Calculated properties

Formula & System & Theory & Remark & E$_{TS}$ relative to the separated reactants [eV] & E$_a$ from the adsorbed state [eV] \\
\hline
amorphous SiO$_2$ with 4.1 OH/nm² & reaction MoF6 → MoF5* + F* at a full inhibitor layer of butylphosphonic acid (bound by BuPO3H2 + OH* → PC4H10O3* + H2O; 3.4 per nm²), simulation cell cross-section 1.45 nm² & optB88-vdW//r²SCAN+rVV10 & not checked against measurements; an unconfirmed saddle; one patch of a glass that a learned potential made; the slab has a lower form & 0.83 & 1.75 \\